{"formula": "ScHf4Rh5", "sg": "P4/mmm", "case": "(101) surface, 9.5 Å film", "xc": "HSE06", "work function Φ [eV]": 3.6}
{"formula": "NbRu6Al5", "sg": "Immm", "case": "(001) surface, 12.7 Å film", "xc": "HSE06", "computed band gap E_g [eV]": 0.0}
{"formula": "Mg₃La₃Pt₂Pd", "sg": "P6̄2m, #189", "xc": "OFR2", "density of states within about 0.2 eV of the Fermi energy [states/eV per atom]": 0.765}
{"formula": "thortveitite-type scandium pyrogermanate", "case": "Ag atom occupying a Ge lattice site (AgGe), 1/6 substitution", "xc": "PBEsol", "net spin magnetic moment per cell [Bohr magnetons]": 1, "maximum spin magnetic moment on a single atom [Bohr magnetons]": 0.428}
{"formula": "Cd4HgSeTe4", "sg": "Imm2", "xc": "HSE06", "computed band gap E_g [eV]": 1.0}
{"formula": "Cu", "sg": "R-3m", "case": "(10-11) surface, 10.8 Å film", "xc": "HSEsol", "remark": "doubtful: it includes the strain energy of another functional's geometry", "E_surf [J/m^2]": 1.6, "lab value": "Cu (Fm-3m): mean surface energy = 1.7 J/m² (solid-vapor)"}
{"formula": "RhPtAl2", "sg": "Cmmm", "case": "neutral Rh-on-Al antisite, 32-atom cell", "xc": "MS-PBEl", "density of states within about 0.4 eV of the Fermi energy [states/eV per atom]": 0.309}
{"formula": "CrPO₅", "sg": "Cc, #9", "xc": "PBEsol+DMFT", "largest long-lived d-shell local moment in the paramagnetic state [Bohr magnetons]": 1.043, "max. d-shell μ_inst [Bohr magnetons]": 1.807}
{"formula": "Ge₂SiC", "sg": "Pm, #6", "xc": "r2SCAN-L", "density of states within about 0.4 eV of the Fermi energy [states/eV per atom]": 0.068}
{"formula": "Sr₃SbBr₃", "sg": "Pm3̄m, #221", "case": "neutral Sb vacancy (VSb), 28-atom cell, μ_i = μ_i(pure element)", "xc": "MACE-MPA-0+D3(BJ) (machine-learned potential)", "E_form [eV]": 3.1}
{"formula": "TiTaW2", "sg": "F-43m", "xc": "EAM (force field)", "polycrystalline longitudinal elastic wave velocity v_l [km/s]": 4.729, "transverse elastic wave velocity in the polycrystal [km/s]": 2.521, "Debye temperature from elastic constants [K]": 327.3}
{"formula": "(001) UMn₄P₂ surface", "sg": "P4₂/mnm, #136", "case": "3.6 Å slab", "xc": "PBEsol", "remark": "doubtful", "E_surf [J/m^2]": 2.7}
{"formula": "(101) K₂SCl₄Br₂ surface", "sg": "I4/m, #87", "case": "22.7 Å slab", "xc": "MS1", "computed lowest direct bandgap [eV]": 2.135}
{"formula": "Sc₆NiGa₂", "sg": "P6̄2m, #189", "case": "neutral Sc vacancy (VSc) (14-fold site), 27-atom cell, μ_i = μ_i(pure element)", "xc": "r2SCAN+rVV10", "E_form [eV]": 2.5}
{"formula": "YNp₃H₈", "sg": "Pm3̄m, #221", "xc": "LDA", "magnetic moment per atom [μB per atom]": 1.0}
{"formula": "Ti₂V₂W₃", "sg": "R3̄m, #166", "case": "neutral Ti vacancy (Vac(Ti)), supercell size: 28 atoms", "xc": "r2SCAN", "avg. 1NN radial relaxation around the defect (+ outward, − inward) [Å]": -0.048, "largest displacement of a host atom [Å]": 0.267}